{"compound": "FeRuTi2O6", "space_group": "R3", "method": "DFT (PBE)", "remark": "doubtful", "N(E) within ~0.2 eV of EF [states/eV per atom]": 0.526}
{"compound": "Si3CGe2", "space_group": "P3m1", "system": "-1.5% biaxial strain in the (0001) plane", "method": "r2SCAN meta-GGA", "N(E) within ~0.2 eV of EF [states/eV per atom]": 0.125}
{"compound": "InAg", "space_group": "P-6m2", "system": "(0001) in-plane biaxial strain of +4.5%", "method": "DFT (PBEsol)", "N(E) within ~0.2 eV of EF [states/eV per atom]": 0.321, "mean Fermi speed [10⁵ m/s]": 11.20, "average in-plane stress (tensile positive) [GPa]": 2.890}
{"compound": "Pd4Al3Ga", "space_group": "R3", "method": "SCAN", "N(E) within ~0.2 eV of EF [states/eV per atom]": 0.230}
{"compound": "VTa2C3", "space_group": "P-3m1", "method": "optB88-vdW", "N(E) within ~0.2 eV of EF [states/eV per atom]": 0.411}
{"compound": "Ba2NbPbO6", "space_group": "P4/mmm", "system": "at 2.5 GPa", "method": "r2SCAN meta-GGA", "N(E) within ~0.2 eV of EF [states/eV per atom]": 0.081}
{"compound": "Nb2CN", "space_group": "Imm2", "system": "+1.5% biaxial strain in the (001) plane", "method": "DFT (PBE)", "N(E) within ~0.2 eV of EF [states/eV per atom]": 0.544, "mean Fermi speed [10⁵ m/s]": 3.276, "E(ε) − E(0) [meV atom⁻¹]": 9.887, "average in-plane stress (tensile positive) [GPa]": 9.349}
{"compound": "ZnNiZr2Ge2", "space_group": "Immm", "system": "(010) in-plane biaxial strain of -1.6%", "method": "DFT (PBEsol)", "N(E) within ~0.2 eV of EF [states/eV per atom]": 0.429, "E(ε) − E(0) [meV atom⁻¹]": 7.482, "average in-plane stress (tensile positive) [GPa]": -4.593}
{"compound": "MnPtNi2", "space_group": "Pmmm", "system": "+0.5% uniaxial strain along [001]", "method": "DFT (PBE)", "N(E) within ~0.2 eV of EF [states/eV per atom]": 1.214, "mean Fermi speed [10⁵ m/s]": 2.301, "spin polarization near the Fermi level [%]": -18.71, "maximum site-projected spin moment [μ_B]": 3.508, "E(ε) − E(0) [meV atom⁻¹]": 0.274, "tension-positive uniaxial stress [GPa]": 1.062}
{"compound": "ScGdSi4", "space_group": "I-4m2", "system": "cell parameters taken from GdYSi4", "method": "DFT (PBEsol)", "N(E) within ~0.2 eV of EF [states/eV per atom]": 0.494, "spin polarization near the Fermi level [%]": -13.23, "maximum site-projected spin moment [μ_B]": 6.719}
{"compound": "YTaAg3Ga3", "space_group": "P-4m2", "system": "+1.5% biaxial strain in the (110) plane", "method": "r2SCAN meta-GGA", "remark": "doubtful", "N(E) within ~0.2 eV of EF [states/eV per atom]": 0.475}
{"compound": "Zr3Si2", "space_group": "P4/mbm", "system": "cell parameters taken from La3Si2", "method": "DFT (PBE)", "N(E) within ~0.2 eV of EF [states/eV per atom]": 1.253}
{"compound": "Ni3CoSi4", "space_group": "Pm", "system": "uniaxial strain ε = +1% along [010]", "method": "DFT (PBE)", "N(E) within ~0.2 eV of EF [states/eV per atom]": 0.292, "tension-positive uniaxial stress [GPa]": 0.270}
{"compound": "PbSr", "space_group": "Cmcm", "method": "DFT (PBE)", "N(E) within ~0.2 eV of EF [states/eV per atom]": 0.445, "mean Fermi speed [10⁵ m/s]": 4.907}
{"compound": "MoTi4N5", "space_group": "R-3m", "system": "(0001) in-plane biaxial strain of +2%", "method": "DFT (PBE)", "N(E) within ~0.2 eV of EF [states/eV per atom]": 0.493, "average in-plane stress (tensile positive) [GPa]": 9.318}
{"compound": "CuO (copper(II) oxide)", "space_group": "P42/mmc", "method": "PW91", "N(E) within ~0.2 eV of EF [states/eV per atom]": 0.563, "mean Fermi speed [10⁵ m/s]": 2.915}
{"compound": "Co3PtGe2Si2", "space_group": "Pm", "system": "uniaxial strain ε = +2% along [001]", "method": "r2SCAN meta-GGA", "N(E) within ~0.2 eV of EF [states/eV per atom]": 0.315, "E(ε) − E(0) [meV atom⁻¹]": 3.218, "tension-positive uniaxial stress [GPa]": 4.150}
{"compound": "Pd (palladium)", "method": "DFT-LDA", "N(E) within ~0.2 eV of EF [states/eV per atom]": 2.202, "mean Fermi speed [10⁵ m/s]": 2.909}
{"compound": "MnZn", "space_group": "Pm-3m", "method": "DFT-LDA", "N(E) within ~0.2 eV of EF [states/eV per atom]": 0.625, "mean Fermi speed [10⁵ m/s]": 2.705, "spin polarization near the Fermi level [%]": -65.76, "maximum site-projected spin moment [μ_B]": 2.670, "expt.": "Mn0.50Zn0.50 (alloy, β1, CsCl type, Pm-3m): ordered moment 3.4 μB (for Mn, canted, total Mn moment, neutron diffraction)"}
{"compound": "Nb5CN4", "space_group": "R-3m", "system": "cell parameters taken from Hf5CN4", "method": "DFT (PBEsol)", "N(E) within ~0.2 eV of EF [states/eV per atom]": 0.501}
{"compound": "Ni2AsBr", "space_group": "P-6m2", "system": "P = 10 GPa", "method": "r2SCAN meta-GGA", "remark": "doubtful: it relaxed to a cell whose proportions differ from the given one's by over 8%", "N(E) within ~0.2 eV of EF [states/eV per atom]": 0.678, "mean Fermi speed [10⁵ m/s]": 3.401}
{"compound": "Ni3Ag3Sn2", "space_group": "P4mm", "system": "at 6 GPa", "method": "r2SCAN meta-GGA", "N(E) within ~0.2 eV of EF [states/eV per atom]": 0.513}
{"compound": "TiMoC2", "space_group": "R-3m", "method": "DFT (PBE)", "N(E) within ~0.2 eV of EF [states/eV per atom]": 0.338, "mean Fermi speed [10⁵ m/s]": 5.211}
{"compound": "NaTl-type CdLi", "space_group": "Fd-3m", "method": "WC", "N(E) within ~0.2 eV of EF [states/eV per atom]": 0.321, "mean Fermi speed [10⁵ m/s]": 10.45}
{"compound": "Al3Cu2Rh", "space_group": "Fmm2", "method": "r2SCAN meta-GGA", "N(E) within ~0.2 eV of EF [states/eV per atom]": 0.349}
{"compound": "Ti3Hf2B2C3", "space_group": "Cm", "system": "+1% biaxial strain parallel to (010), zero out-of-plane strain", "method": "DFT-LDA", "N(E) within ~0.2 eV of EF [states/eV per atom]": 0.314}
{"compound": "HgAsSe2", "space_group": "R-3m", "method": "DFT (PBEsol)", "N(E) within ~0.2 eV of EF [states/eV per atom]": 0.456, "mean Fermi speed [10⁵ m/s]": 7.629, "c11 [GPa]": 93.20, "c12 [GPa]": 57.72, "c13 [GPa]": 58.25, "c33 [GPa]": 76.94}
{"compound": "TaCoSi2", "space_group": "Pmmm", "method": "r2SCAN meta-GGA", "N(E) within ~0.2 eV of EF [states/eV per atom]": 0.631, "mean Fermi speed [10⁵ m/s]": 3.443}
{"compound": "Pt3Pd3CoMn", "space_group": "Pmm2", "system": "cell parameters taken from MnCoPd3Fe3", "method": "PW91", "N(E) within ~0.2 eV of EF [states/eV per atom]": 1.077, "spin polarization near the Fermi level [%]": -28.63, "maximum site-projected spin moment [μ_B]": 3.743}
{"compound": "Co3Ru3MoTi", "space_group": "P4mm", "method": "BLYP", "N(E) within ~0.2 eV of EF [states/eV per atom]": 1.154}
{"compound": "W2ZrN3", "space_group": "P-3m1", "method": "DFT-LDA", "N(E) within ~0.2 eV of EF [states/eV per atom]": 0.432}
{"compound": "Mg4PbSi", "space_group": "R3m", "system": "on the lattice of In4PbSi", "method": "vdW-DF-cx", "N(E) within ~0.2 eV of EF [states/eV per atom]": 0.476}